[PET-OMat-S (machine-learned potential)] SnNi2 in #59: lowest zone-centre optic mode frequency (negative when imaginary) = 40.35 1/cm